Simulation summary

| crystal | space group | system | method | result |
|---|---|---|---|---|
| monoclinic Ga2O3 | - | antimony replacing gallium (Sb_Ga), most favourable growth environment for this defect, position 4i, (x, y, z) = (0.34, 0, 0.19) | r2SCAN with HSE06 band edges | energy of defect formation with the Fermi level at the gap centre -0.63 eV |
| Pt2In3 | P-3m1 | (01-11) surface, ending in In over Pt | DFT-r2SCAN | isotropic surface stress f (tensile positive) 1.5 N/m |
| orthorhombic GaNaO2 | Pna21 | interstitial hydrogen atom (H_i), under the most favorable growth conditions for the defect | r2SCAN with HSE06 band edges | energy of formation for net charge +1 with the electron chemical potential at the VBM -1.76 eV; energy of formation for net charge -1 with the electron chemical potential at the VBM 6.44 eV |
| orthorhombic BiBaO2Cl | Cmcm | (010) surface plane, Cl termination above Ba | DFT-r2SCAN | surface energy σ 0.32 J/m2 |